DFT results

At the Boltzmann equation in r2SCAN+rVV10, with Pb's mass set to 118.7 level, PbGeTe2 (Pm) (temperature: 300, mass of: Pb, mass: 118.7) shows a share of the lattice thermal conductivity that is tunnelling between modes at 300 K by the Boltzmann equation in r2SCAN, with one element's mass changed of 4.93 %, a share of the heat-carrying phonons' scattering that is by four-phonon collisions at 300 K by the Boltzmann equation in r2SCAN, with one element's mass changed of 12.1 %, a free path beyond which half of the heat is carried at 300 K by the Boltzmann equation in r2SCAN, with one element's mass changed of 8.0 nm, a lattice thermal conductivity along a at 300 K by the Boltzmann equation in r2SCAN, with one element's mass changed of 1.77 W/(m K), a lattice thermal conductivity along b at 300 K by the Boltzmann equation in r2SCAN, with one element's mass changed of 2.51 W/(m K) and a lattice thermal conductivity along c at 300 K by the Boltzmann equation in r2SCAN, with one element's mass changed of 1.43 W/(m K).
At the HSE06, on the structure from r2SCAN+U level, Cu2Sc2O5 (Pna21) shows an electronic permittivity of 4.36.
At the DFT (r2SCAN) level, Ruddlesden–Popper gadolinium titanium oxysulfide shows a bulk modulus of 139 GPa.
According to r2SCAN+rVV10, the (110) facet of Mg₄ZnIn₃ (#123) has a surface energy of 0.81 J/m2.
At the linear response in r2SCAN level, lanthanum monogermanide (#63) shows an electron-phonon coupling λ of 0.48.
According to HSEsol, cadmium metavanadate (#60) has a theoretical band gap of 3.82 eV.
At the DFT (r2SCAN) level, Sc₅SiSe₅ (#8) shows a volume of 22.1 Å³/atom.
At the r2SCAN, on the structure from r2SCANh level, TlTbZnTe3 (Cmcm) shows an electronic permittivity in r2SCAN of 8.49.
According to DFT (r2SCAN), LuPd₂Si (#62) has a formation energy of -0.99 eV/atom.
According to DFT (r2SCAN), TaRhGe (#62) has a width of the hyperbolic range of photon energy of 0.00 eV, a chroma C* of 4, a lightness L* of 78.1, a redness a* of -2, a yellowness b* of 4 and a least plasma energy over polarisations of 1.39 eV.
According to DFT (r2SCAN), Ta₂Nb₂C₃ (#12) has a density of 11.11 g/cm³, an energy above competing phases of 9 meV/atom, a cohesive energy of 8.04 eV/atom and a states at Fermi level of 0.36 per eV per atom.
At the r2SCANh level, ZnMoN₂ (#186) shows a formation energy of -0.42 eV/atom.